Simulation summary

zinc-blende SnC (#216), (110) surface plane, H-capped slab of thickness 9.0 Å
functional: HSE06@PBE
theoretical band gap: 2.51 eV